DFT results

gaseous RuH(cymene)(SH), cymene: p-cymene / ωB97X-D3(BJ) / permanent electric dipole moment (μ): 4.70 D
amorphous InGaZnO_x (In/Ga/Zn molar ratio 1/1/2), In atom (bonded to 5 O at 2.10 to 2.17 Å), pristine structure from quench run 8 / r2SCAN (remark: such values missed their lab check, which had only other elements; a learned potential made the glass) / C_Q (e²qQ/h) of ¹¹⁵In: 154 MHz / ηQ: 0.88
one Cs atom on a free-standing 1H-MoSe2 sheet with a MoSe3 vacancy complex cut from the top side, three Se neighbours of the missing Mo being absent, at the saddle point for penetration through the sheet / r2SCAN+rVV10 / out-of-plane position relative to the sheet centre plane: -0.35 Å / Bader charge on the Cs atom: 0.66 e / μ_Cs (Hirshfeld): 0.05 Bohr magnetons / net spin moment: 1 Bohr magnetons / shortest Cs-Se distance: 3.06 Å / shortest Cs-Mo distance: 3.23 Å
amorphous In-Ga oxide (In:Ga = 1:2), O atom (neighbours Ga at 1.86 Å (which has 4 O), Ga at 1.87 Å (3 O), In at 2.27 Å (6 O); 2.2 Å from the defect) at an O vacancy (charge 0; the missing O was bonded to 1 In and 2 Ga; nearest metals Ga at 1.2 Å, In at 2.2 Å, Ga at 2.6 Å, Ga at 2.8 Å and Ga at 3.5 Å) / HSE06 ΔSCF on r2SCAN geometries (remark: not checked against measurements; a learned potential made the glass) / O 1s core-level shift (CLS) from the mean O binding energy in the pristine film: -0.28 eV
amorphous HfO2 on amorphous InGaZnO4, Zn atom (bonded to 4 O at 1.90 to 2.05 Å; 3.6 Å from the defect's centre; 1.2 Å into the amorphous HfO2 from the interface) at an O vacancy (charge 0; 2.4 Å into the amorphous InGaZnO4 from the interface) in a stack / r2SCAN ΔSCF on HSE06 geometries (remark: atoms' shifts narrowly missed their lab check; one small model of the interface; includes a wider rearrangement of the stack; atoms move off their sites; the band offset between the layers probably has the wrong sign) / core-level shift (CLS) of Zn 2p from its mean binding energy inside the pristine (defect-free) amorphous InGaZnO4: -0.27 eV
LaSi2 [I41/amd], N_i–V_Si complex, in a hole beside the vacant site / r2SCAN + defect scattering theory (remark: not checked against measurements) / Δρ0,avg/c in the dilute limit: 30.8 μΩ cm per at.% / Δρ0,a/c in the dilute limit: 30.5 μΩ cm per at.% / residual resistivity increase per at.% of defects along [001], dilute limit: 31.4 μΩ cm per at.%
Ru(10-10) (clean surface), ordered monolayer of the thiol C8H18S (R-SH → RS* + ½ H2, R = octyl), 4.36 molecules/nm², 1 per cell / optB88-vdW on rev-vdW-DF2 geometries (remark: not checked against measurements; noisy by about 0.05 eV) / work function of the surface without the monolayer: 5.04 eV
Nb4N3 [I4/mmm], dissolved Ge, rich limits set by the pure elements or spontaneous vacancies, ignoring other compounds / PBEsol on r2SCAN geometries (remark: not checked against measurements; this route is in doubt) / activation energy for interstitial diffusion at equilibrium under Nb-rich conditions, referenced to the most stable site: 4.33 eV / activation energy for interstitial diffusion at equilibrium under N-rich conditions, referenced to the most stable site: 6.37 eV
α-quartz SiO2(10-10) with 7.6 vicinal silanols per nm², ordered monolayer of the silanetriol C10H7F17O3Si (O-H* + R-Si(OH)3 → O-Si(OH)2R* + H2O, R = 1H,1H,2H,2H-perfluorodecyl), 2.55 molecules/nm², 2 per cell / r2SCAN+rVV10 on rev-vdW-DF2 geometries (remark: not checked against measurements; the silanes aren't cross-linked) / SAM formation energy per molecule vs the unfunctionalized surface and gas-phase precursor (negative if exothermic): -1.29 eV
amorphous InGaZnO_x (In/Ga/Zn molar ratio 3/2/1), O atom (neighbours Ga at 1.83 Å (which has 5 O), In at 2.07 Å (5 O), In at 2.13 Å (6 O)), defect-free, melt-quenched sample 7, broadened by 1 eV, energy scale aligned to the experimental peak of ZnO / r2SCAN with a full core hole (remark: not checked against measurements; a learned potential made the glass) / maximum cross-section σ_max of the 1st of 3 O K-edge absorption peaks: 0.77 Mb / O K-edge XAS intensity at the top of peak 2 of 3 (as a cross section): 0.84 Mb / O K-edge XAS peak height (absolute cross section, 3rd of 3 peaks): 0.45 Mb
RuO2 [P42/mnm], rutile-type structure, in shear on (110) along [001], other stresses relaxed / PBEsol (remark: the same calculation in r2SCAN missed its lab check; in r2SCAN an instability sets in before the peak; the crystal gives way abruptly) / theoretical shear strength at the first true-stress peak: 28.9 GPa
surface reaction SiH3Cl_ad → SiH3_ad + Cl_ad on Si-terminated TaSi2(10-12) in the presence of 7.9 coadsorbed Br per nm², supercell area of 1.53 nm² / harmonic transition-state theory on r2SCAN+rVV10//rev-vdW-DF2 (remark: the same calculation in rev-vdW-DF2 missed its lab check on clean surfaces' barriers; the surface itself rearranges; an adsorbed state may be short-lived; the layer has a lower arrangement that the search missed; the layer rearranges into a higher form than its reference, and a lower one may exist; may include a further rebuilding of the surface) / log10(kf/s⁻¹) at 200 °C: -11.3 / log10(kf/s⁻¹) at 300 °C: -7.6 / log10(kf/s⁻¹) at 400 °C: -5.0
gas-phase silylation reaction Hf(N(CH3)2)4 + SiH2Cl2 → Hf(N(CH3)2)3(SiHCl2) + HN(CH3)2 / transition-state theory with Eckart tunneling on PW6B95-D3(BJ)//ωB97X-D3(BJ) (remark: not checked against measurements; part of the path wasn't followed, so the barrier may be higher) / log₁₀ of the rate coefficient in cm³ molecule⁻¹ s⁻¹ at 100 °C in the high-pressure limit: -24.1 / log₁₀ of the rate coefficient in cm³ molecule⁻¹ s⁻¹ at 200 °C in the high-pressure limit: -22.3 / log₁₀ of the rate coefficient in cm³ molecule⁻¹ s⁻¹ at 300 °C in the high-pressure limit: -21.0 / log₁₀ of the rate coefficient in cm³ molecule⁻¹ s⁻¹ at 400 °C in the high-pressure limit: -20.2
gas-phase reaction of IrCl(CO)3 with (CH3)3CNH2 to form Ir((CH3)3CNH)(CO)3 by proton transfer and HCl elimination / collision-limit rate theory on ωB97M-V//ωB97X-D3(BJ) (remark: this method missed its lab check on rates; no saddle was found, and the real rate may be far lower) / log10 of an upper limit on the reaction probability per collision at 100 °C in the high-pressure limit: -15.6 / log10 of an upper limit on the reaction probability per collision at 200 °C in the high-pressure limit: -12.7 / log10 of an upper limit on the reaction probability per collision at 300 °C in the high-pressure limit: -10.8 / log10 of an upper limit on the reaction probability per collision at 400 °C in the high-pressure limit: -9.4
interstitial H close to the interfaces between SiO2 and both polar basal faces of 4H-SiC (model 3), Si-face (0001) 4H-SiC/a-SiO2 interface 1, 1.4 Å on the SiO2 side, bonded to 1 C in the +1 state and to 1 C in the -1 state / HSE06 (remark: one site in one model; shallow levels aren't counted; its rebonding leaves an atom further out short of a bond) / stable charge state at the VBM of 4H-SiC: 1 e / defect charge state with the Fermi level at the conduction band edge of 4H-SiC: -1 e
HfC [Fm-3m], fully relaxed (111)[11-2] shear deformation / PBEsol (remark: past the first instability in r2SCAN) / τ_true at shear strain γ = 21%: 40.4 GPa / τ_true at shear strain γ = 24.5%: 45.1 GPa / τ_true at shear strain γ = 28%: 49.3 GPa / τ_true at shear strain γ = 31.5%: 52.4 GPa / τ_true at shear strain γ = 35%: 54.8 GPa / τ_true at shear strain γ = 38.5%: 55.8 GPa